Computed values

HSE06 gives W2SnO7 (No. 13) a calculated band gap of 2.4 eV.
HSE06 gives Al4Cd7CaAs4S8 (No. 160) a calculated band gap of 2.1 eV.
r²SCAN gives GaSiBO5 (No. 1) a calculated band gap of 3.9 eV.
r²SCAN predicts that L12 Pt3Ni (No. 221) has a calculated band gap of 0.0 eV.
r²SCAN+U gives CuFeGa4O8 (P-1) a calculated band gap of 0.8 eV.
HSE06 gives K2LiAlH6 (Fm-3m) a calculated band gap of 3.5 eV.
DD-RSH-CAM with spin-orbit coupling predicts that BiOF (No. 82) has a calculated band gap of 5.5 eV. Experiment gives BiOF (P4/nmm) a band gap of 3.64 eV.
HSE06 gives Be8MgP6 (No. 166) a calculated band gap of 0.0 eV.